tetragonal CoPtPdCu [P4mm], gallium dopant on a copper site (Ga_Cu), 1 in 8
functional: r²SCAN+rVV10
remark: doubtful: it includes the strain energy of another functional's geometry
substitution energy: -1.5 eV

orthorhombic FeCuGe4 [Fmmm], chromium dopant on an iron site (Cr_Fe), 1 in 4
functional: SevenNet-l3i5 (machine-learned potential)
substitution energy: 0.2 eV

hexagonal BaAu4In6 [P-6m2], silver dopant on an indium site (Ag_In) (11-fold site), 1 in 18
functional: PBEsol
remark: doubtful
substitution energy: 0.1 eV

trigonal CdHgSeTe [P3m1], chlorine dopant on a selenium site (Cl_Se) (site 1 of 3), 1 in 9
functional: r2SCAN
substitution energy: -0.2 eV